Simulation summary

crystal, space group, functional, result
YMg₂Ni₉, R3̄m, DFT (r2SCAN), largest atomic magnetic moment 0.44 μB; magnetization 0.24 T; Fermi-level spin polarization magnitude 49 %
Na₆PdI₈, Fm3̄m, r²SCAN+rVV10, largest atomic magnetic moment 1.01 μB; magnetization 0.00 T; energy advantage of parallel spin alignment over the best alternative arrangement -19.5 meV per magnetic atom
LiCrVF₆, P4₂nm, DFT (r2SCAN), largest atomic magnetic moment 2.54 μB; magnetization 0.70 T; energy advantage of parallel spin alignment over the best alternative arrangement 2 meV per magnetic atom
LuFe₂Si₂, I4/mmm, DFT-PBE, largest atomic magnetic moment 0.52 μB; magnetization 0.00 T; Fermi-level spin polarization magnitude 0.0 %; energy advantage of parallel spin alignment over the best alternative arrangement -3 meV per magnetic atom
zirconium trifluoride (ZrF₃), Pm3̄m, DFT-PBE, largest atomic magnetic moment 0.46 μB; magnetization 0.15 T; Fermi-level spin polarization magnitude 100 %; energy advantage of parallel spin alignment over the best alternative arrangement 15 meV per magnetic atom
Ca₂La₂Cu₄O₉, C2/m, r²SCAN+rVV10, largest atomic magnetic moment 0.47 μB; magnetization 0.00 T; energy advantage of parallel spin alignment over the best alternative arrangement -41 meV per magnetic atom
U₂ONS₂, P4̄m2, r²SCAN+rVV10, largest atomic magnetic moment 1.42 μB; magnetization 0.36 T; Fermi-level spin polarization magnitude 100 %
KMnCrCl₆, R3, DFT-PBE, largest atomic magnetic moment 4.23 μB; magnetization 0.41 T; energy advantage of parallel spin alignment over the best alternative arrangement 23 meV per magnetic atom
double perovskite BaYMn₂O₆, C2/m, DFT (r2SCAN), largest atomic magnetic moment 2.97 μB; magnetization 0.71 T; Fermi-level spin polarization magnitude 100 %; energy advantage of parallel spin alignment over the best alternative arrangement 23 meV per magnetic atom
Mn₃Sb₂S₆, C2, r²SCAN+rVV10, largest atomic magnetic moment 4.10 μB; magnetization 0.00 T; energy advantage of parallel spin alignment over the best alternative arrangement -171 meV per magnetic atom
PdPt₂Ag, R3̄m, DFT (r2SCAN), largest atomic magnetic moment 0.40 μB; magnetization 0.12 T; Fermi-level spin polarization magnitude 39 %; energy advantage of parallel spin alignment over the best alternative arrangement 1 meV per magnetic atom
Na₄LiCoS₄, I222, DFT (r2SCAN), largest atomic magnetic moment 2.54 μB; magnetization 0.00 T; energy advantage of parallel spin alignment over the best alternative arrangement -16 meV per magnetic atom